First-principles data

Fr2FeF7 in I4/mmm by r²SCAN+U -> calculated density 5.54 g cm⁻³, E_hull (compound itself excluded from the hull) 50 meV atom⁻¹
BaY2PdO5 in P4/mbm by r²SCAN+rVV10 -> calculated density 6.75 g cm⁻³, E_hull (compound itself excluded from the hull) -24 meV atom⁻¹, crystal binding energy relative to isolated atoms 6.32 eV/atom
YNi4Cu in P-6m2 by PBEsol -> calculated density 8.11 g cm⁻³, Fermi-level density of states 1.15 per eV per atom
YTa2C3 in P-3m1 by r2SCAN -> calculated density 10.86 g cm⁻³, E_hull (compound itself excluded from the hull) -11 meV atom⁻¹, crystal binding energy relative to isolated atoms 7.81 eV/atom, Fermi-level density of states 0.25 per eV per atom
Cu3AlS4 in P3m1 by r²SCAN+rVV10 -> calculated density 4.13 g cm⁻³, E_hull (compound itself excluded from the hull) 174 meV atom⁻¹, crystal binding energy relative to isolated atoms 4.01 eV/atom, Fermi-level density of states 0.23 per eV per atom
HfVCrAl in F-43m by r²SCAN+rVV10 -> calculated density 7.87 g cm⁻³, E_hull (compound itself excluded from the hull) -53 meV atom⁻¹, crystal binding energy relative to isolated atoms 5.08 eV/atom
KBeH3 in Pnma by r²SCAN+rVV10 -> calculated density 1.32 g cm⁻³, crystal binding energy relative to isolated atoms 2.68 eV/atom
Li3Mn2ZnAs3 in P3m1 by r²SCAN+rVV10 -> calculated density 4.42 g cm⁻³, crystal binding energy relative to isolated atoms 3.15 eV/atom
Mo2O4F in C2/c by r²SCAN+U -> calculated density 4.12 g cm⁻³
BaPt2Si2 in P4/nmm by PBE -> calculated density 9.64 g cm⁻³, crystal binding energy relative to isolated atoms 5.23 eV/atom, Fermi-level density of states 0.50 per eV per atom
CsRbPt in P63/mmc by PBE -> calculated density 6.00 g cm⁻³, crystal binding energy relative to isolated atoms 2.30 eV/atom
Mn6CuSb6 in P-62m by r2SCAN -> calculated density 6.92 g cm⁻³, E_hull (compound itself excluded from the hull) 52 meV atom⁻¹, crystal binding energy relative to isolated atoms 3.13 eV/atom, Fermi-level density of states 0.40 per eV per atom
CaMoN2 in I-42d by PBE -> calculated density 4.81 g cm⁻³, E_hull (compound itself excluded from the hull) 363 meV atom⁻¹, crystal binding energy relative to isolated atoms 5.23 eV/atom, Fermi-level density of states 0.62 per eV per atom
KLaZr2S6 in C2/m by r2SCAN -> calculated density 3.02 g cm⁻³, E_hull (compound itself excluded from the hull) 27 meV atom⁻¹, crystal binding energy relative to isolated atoms 5.34 eV/atom
Al3O2 in P-3m1 by r2SCAN -> calculated density 3.29 g cm⁻³, E_hull (compound itself excluded from the hull) 165 meV atom⁻¹, crystal binding energy relative to isolated atoms 5.33 eV/atom, Fermi-level density of states 0.09 per eV per atom
RhPSe in P213 by r²SCAN+rVV10 -> calculated density 7.21 g cm⁻³, crystal binding energy relative to isolated atoms 4.78 eV/atom [lab value: density 7.26 g/cm³ (pyrite type, 298 K, ordered, X-ray density)]